Computed values

pristine iridium (111) substrate, surface Ir atom (bonded to 9 Ir, and to O of the adsorbate; level with the adsorbate-free surface's top heavy atom) beside intact adsorbed MeOH, θ = 0.98 nm⁻²; PBEsol ΔSCF on r2SCAN+rVV10 geometries; Ir 4f7/2 XPS peak position on a Fermi-referenced binding-energy scale calibrated with one measured line: 60.66 eV; binding energy offset of the iridium 4f7/2 photoemission peak from the substrate's own peak: -0.15 eV